First-principles data

clean Ni(111), ordered monolayer of the phosphonic acid C8H19O3P (R-PO(OH)2 → RPO3H* + ½ H2, R = octyl), 4.81 molecules/nm², 1 per cell / rev-vdW-DF2 (remark: not checked against measurements) / reaction energy per molecule (from the uncoated surface and the gas, negative if favourable): -2.08 eV / reaction energy per area (from the uncoated surface and the gas, negative if favourable): -10.0 eV/nm² / work function of the uncoated surface: 5.36 eV
bare β-Ga2O3(010), ordered monolayer of the carboxylic acid C19H38O2 (R-COOH → RCOO* + H*, R = octadecyl, H* on a surface anion), 1.46 molecules per nm², 1 per cell / optB88-vdW on rev-vdW-DF2 geometries (remark: not checked against measurements; the uncoated surface has a lower, rebuilt form) / reaction energy per molecule (from the uncoated surface and the gas, negative if favourable): -5.10 eV
pristine RuAl(110), ordered monolayer of the thiol C6H6S (R-SH → RS* + ½ H2, R = phenyl), 3.99 molecules/nm², 2 per cell / rev-vdW-DF2 (remark: not checked against measurements; r2SCAN+rVV10's magnetism here may be an artefact; a ring has leant over, and binds through its carbons) / reaction energy per molecule (from the uncoated surface and the gas, negative if favourable): -2.50 eV / reaction energy per area (from the uncoated surface and the gas, negative if favourable): -10.0 eV/nm²
adsorbate-free rutile-type TiO$_{2}$(110), ordered monolayer of the carboxylic acid C12H24O3 (R-COOH → RCOO* + H*, R = 11-hydroxyundecyl, H* on a surface anion), 5.23 molecules/nm², 2 per cell / BEEF-vdW on rev-vdW-DF2 geometries (remark: not checked against measurements; sensitive to the slab's thickness; not every molecule is bonded to the surface; protons moved, so the layer isn't quite the equation's product) / reaction energy per molecule (from the uncoated surface and the gas, negative if favourable): -1.71 eV
pristine TiN(100), ordered monolayer of the carboxylic acid C7HF5O2 (R-COOH → RCOO* + ½ H2, R = pentafluorophenyl), 2.8 molecules/nm², 1 per cell / rev-vdW-DF2 (remark: not checked against measurements) / reaction energy per molecule (from the uncoated surface and the gas, negative if favourable): -2.61 eV / reaction energy per area (from the uncoated surface and the gas, negative if favourable): -7.3 eV/nm² / work function of the uncoated surface: 3.19 eV
clean alpha-Al$_{2}$O$_{3}$ (1-102), ordered monolayer of C6H6O (R-OH → RO* + H*, R = phenyl, H* on a surface anion), 2.74 molecules/nm², 2 per cell / optB88-vdW on rev-vdW-DF2 geometries (remark: not checked against measurements) / reaction energy per molecule (from the uncoated surface and the gas, negative if favourable): -2.33 eV
clean Rh(111), ordered monolayer of the carboxylic acid C13H10O2 (R-COOH → RCOO* + ½ H2, R = biphenyl-4-yl), 4.02 molecules/nm², 2 per cell / BEEF-vdW on rev-vdW-DF2 geometries (remark: not checked against measurements) / reaction energy per molecule (from the uncoated surface and the gas, negative if favourable): -1.10 eV / work function of the uncoated surface: 5.36 eV
clean Cu(100), ordered monolayer of the phosphonic acid C11H26NO3P (R-PO(OH)2 → RPO3H* + ½ H2, R = 11-aminoundecyl), 5.26 molecules/nm², 2 per cell / rev-vdW-DF2 (remark: not checked against measurements; a proton has passed between the heads, so the equation gives their average form) / reaction energy per molecule (from the uncoated surface and the gas, negative if favourable): -2.66 eV / reaction energy per area (from the uncoated surface and the gas, negative if favourable): -14.0 eV/nm²
pristine AlN(10-10), ordered monolayer of the phosphonic acid C11H25O4P (R-PO(OH)2 → RPO3H* + H*, R = 11-hydroxyundecyl, H* on a surface anion), 4.32 molecules/nm², 2 per cell / r2SCAN+rVV10 on rev-vdW-DF2 geometries (remark: not checked against measurements; protons moved, so the layer isn't quite the equation's product; the molecules pull a cation off the surface, and may etch it) / reaction energy per molecule (from the uncoated surface and the gas, negative if favourable): -6.87 eV
clean Ir(111), ordered monolayer of the phosphonic acid C8H19O3P (R-PO(OH)2 → RPO3* + H2, R = octyl), 4.49 molecules/nm², 2 per cell / r2SCAN+rVV10 on rev-vdW-DF2 geometries (remark: not checked against measurements; a thicker slab probably binds a little more strongly) / reaction energy per molecule (from the uncoated surface and the gas, negative if favourable): -1.77 eV
pristine (-111) facet of monoclinic-phase ZrO$_{2}$, ordered monolayer of the phosphonic acid C7H9O3P (R-PO(OH)2 → RPO3H* + H*, R = benzyl, H* on a surface anion), 2.25 molecules/nm², 1 per cell / optB88-vdW on rev-vdW-DF2 geometries (remark: not checked against measurements; protons moved, so the layer isn't quite the equation's product) / reaction energy per molecule (from the uncoated surface and the gas, negative if favourable): -4.13 eV
bare (0001) surface of θ-TaN ending in an Ta layer, ordered monolayer of the phosphonic acid C4H11O3P (R-PO(OH)2 → RPO3H* + ½ H2, R = butyl), 3.84 molecules/nm², 2 per cell / BEEF-vdW on rev-vdW-DF2 geometries (remark: not checked against measurements; the uncoated surface has a lower, rebuilt form; a head's P has sunk onto the metal, so it's no plain phosphonate; a proton has passed between the heads, so the equation gives their average form) / reaction energy per molecule (from the uncoated surface and the gas, negative if favourable): -2.90 eV
silanol-terminated alpha-quartz SiO$_{2}$(0001) (9.7 OH nm⁻², all geminal), ordered monolayer of the aminosilane C10H12F5NSi (O-H* + R-SiMe2(NMe2) → O-SiMe2R* + HNMe2, R = pentafluorophenyl), 3.25 molecules/nm², 2 per cell / rev-vdW-DF2 (remark: not checked against measurements; includes a rearrangement of the surface) / reaction energy per molecule (from the uncoated surface and the gas, negative if favourable): -0.15 eV / reaction energy per area (from the uncoated surface and the gas, negative if favourable): -0.5 eV/nm²
4H-SiC (0001) bearing a single OH on each uppermost Si atom, ordered monolayer of the aminosilane C15H35NSi (O-H* + R-SiMe2(NMe2) → O-SiMe2R* + HNMe2, R = undecyl), 2.44 molecules/nm², 1 per cell / r2SCAN+rVV10 on rev-vdW-DF2 geometries (remark: not checked against measurements; on the hexagonally stacked one of this polytype's two terraces) / reaction energy per molecule (from the uncoated surface and the gas, negative if favourable): -0.91 eV
bare Mo(110), ordered monolayer of the thiol C11H25NS (R-SH → RS* + ½ H2, R = 11-aminoundecyl), 4.77 molecules per nm², 1 per cell / rev-vdW-DF2 (remark: not checked against measurements) / reaction energy per molecule (from the uncoated surface and the gas, negative if favourable): -3.40 eV / reaction energy per area (from the uncoated surface and the gas, negative if favourable): -16.2 eV/nm² / work function of the uncoated surface: 4.83 eV
Si(110):H (1 H per topmost Si), ordered monolayer of the alkene C12H7F17 (Si-H* + R-CH=CH2 → Si-CH2CH2R*, R = 1H,1H,2H,2H-perfluorodecyl), 3.19 molecules/nm², 2 per cell / rev-vdW-DF2 (remark: not checked against measurements) / reaction energy per molecule (from the uncoated surface and the gas, negative if favourable): -2.06 eV / reaction energy per area (from the uncoated surface and the gas, negative if favourable): -6.6 eV/nm²
bare tetragonal W2N(001), of the β-Mo2N type, ordered monolayer of the carboxylic acid C19H38O2 (R-COOH → RCOO* + ½ H2, R = octadecyl), 3.64 molecules per nm², 2 per cell / optB88-vdW on rev-vdW-DF2 geometries (remark: not checked against measurements; the uncoated surface has a lower, rebuilt form) / reaction energy per molecule (from the uncoated surface and the gas, negative if favourable): -4.86 eV
bare Ti(0001), ordered monolayer of the phosphonic acid C18H39O3P (R-PO(OH)2 → RPO3H* + ½ H2, R = octadecyl), 3.37 molecules per nm², 1 per cell / rev-vdW-DF2 (remark: not checked against measurements; r2SCAN+rVV10's magnetism here may be an artefact; a packing with broken molecules is lower, so the layer may not last; without spin, though the layer may be magnetic) / reaction energy per molecule (from the uncoated surface and the gas, negative if favourable): -5.26 eV / reaction energy per area (from the uncoated surface and the gas, negative if favourable): -17.7 eV/nm²
bare Mo$_{2}$N(001) in its β phase, ordered monolayer of the thiol C18H38S (R-SH → RS* + ½ H2, R = octadecyl), 5.54 molecules/nm², 1 per cell / BEEF-vdW on rev-vdW-DF2 geometries (remark: not checked against measurements; r2SCAN+rVV10's magnetism here may be an artefact; the uncoated surface has a lower, rebuilt form) / reaction energy per molecule (from the uncoated surface and the gas, negative if favourable): -2.54 eV
hydroxylated rutile SnO2(110), with 4.7 terminal OH and 4.7 bridging OH per nm², ordered monolayer of the silanetriol C4H12O3Si (O-H* + R-Si(OH)3 → O-Si(OH)2R* + H2O, R = butyl), 3.11 molecules/nm², 2 per cell / r2SCAN+rVV10 on rev-vdW-DF2 geometries (remark: not checked against measurements; sensitive to the slab's thickness; the silanes aren't cross-linked; includes a rearrangement of the surface) / reaction energy per molecule (from the uncoated surface and the gas, negative if favourable): -0.86 eV
bare hexagonal La$_{2}$O$_{3}$(0001), ordered monolayer of C6H6O (R-OH → RO* + H*, R = phenyl, H* on a surface anion), 2.99 molecules/nm², 2 per cell / optB88-vdW on rev-vdW-DF2 geometries (remark: not checked against measurements; includes a rearrangement of the surface) / reaction energy per molecule (from the uncoated surface and the gas, negative if favourable): -1.85 eV
clean Au(111), ordered monolayer of the alcohol C8H18O (R-OH → RO* + ½ H2, R = octyl), 3.92 molecules/nm², 2 per cell / r2SCAN+rVV10 on rev-vdW-DF2 geometries (remark: not checked against measurements; without the herringbone reconstruction) / reaction energy per molecule (from the uncoated surface and the gas, negative if favourable): 0.24 eV / work function of the uncoated surface: 5.30 eV
clean Ta(110), ordered monolayer of the thiol C18H38S (R-SH → RS* + ½ H2, R = octadecyl), 4.35 molecules/nm², 1 per cell / rev-vdW-DF2 (remark: not checked against measurements) / reaction energy per molecule (from the uncoated surface and the gas, negative if favourable): -4.21 eV / reaction energy per area (from the uncoated surface and the gas, negative if favourable): -18.3 eV/nm² / work function of the uncoated surface: 5.04 eV
clean Ru(0001), ordered monolayer of the carboxylic acid C7H5F9O2 (R-COOH → RCOO* + ½ H2, R = 1H,1H,2H,2H-perfluorohexyl), 3.17 molecules/nm², 2 per cell / r2SCAN+rVV10 on rev-vdW-DF2 geometries (remark: not checked against measurements) / reaction energy per molecule (from the uncoated surface and the gas, negative if favourable): -1.96 eV / work function of the uncoated surface: 5.17 eV